DFT results

GGA-PBEsol gives the strontium disilicide(001) surface in P4<sub>3</sub>32 (6.5-Å-thick slab) an electron work function of 3.4 eV.
r2SCAN meta-GGA gives N incorporated on the Si sublattice (NSi) in hexagonal tungsten disilicide in P6<sub>2</sub>22 (16.7% N-doped) a unit cell dimension c of 6.516 Å, a mean dopant-site bond length (CN = 10) of 2.576 Å and a relative change in mean atomic volume of -1.775 %.
GGA-PBE gives the (11-20) surface of Al3PAs2 in P3m1 (6.0 Å film) an ionization potential (IP) of 5.4 eV.
GGA-PBE gives the Hf<sub>3</sub>C<sub>2</sub>N(001) surface in Immm (9.7-Å-thick slab) a calculated energy band gap of 0.0 eV.
DFT-LDA predicts that WNb<sub>3</sub>S<sub>3</sub>Se<sub>4</sub>Te in Cm has a formation energy from the elements of -0.9 eV atom⁻¹.
DFT-LDA gives WNb<sub>2</sub>TaC<sub>2</sub> in P3m1 a density of electronic states g(E) within roughly 0.4 eV on either side of the Fermi level of 0.379 states/eV per atom.
GGA-PBE predicts that the (111) surface of Co in Fd-3m (13.2 Å film) has an E<sub>surf</sub> of 2.4 J/m2. Experimentally, Co (Fm-3m) has a mean surface energy of 1.95 J/m² (solid-vapour, near melting point).
HSE06@PBE predicts that an atomically thin sheet of BiSbS<sub>3</sub> in R3m (thickness 1 layer) (remark: doubtful) has an ionization potential (IP) of 6.4 eV.
GGA-PBEsol gives the half-Heusler lithium zinc nitride(110) surface (10.3-Å-thick slab) an average nearest-neighbor distance of 2.046 Å, a slab thickness between the outermost nuclei of 9.348 Å and a shortest interatomic distance d<sub>min</sub> of 1.981 Å.
GGA-PBE predicts that the Pb<sub>4</sub>SSe<sub>2</sub>Te(100) surface in C2/m (21.3-Å-thick slab) has a calculated energy band gap of 0.6 eV.
GFN1-xTB (tight binding) predicts that a neutral native Mo interstitial (Mo<sub>i</sub>) in MoTiS<sub>2</sub>Se<sub>2</sub> in P3m1 (supercell size: 24 atoms) has a density of electronic states g(E) within roughly 0.4 eV on either side of the Fermi level of 0.833 states/eV per atom.
PBE0@PBE predicts that the α-quartz silica(0001) surface (9.1-Å-thick slab) has a calculated energy band gap of 6.4 eV. Measurements on bulk SiO2 (quartz, P3121) find a band gap of 9.0 eV (approximate).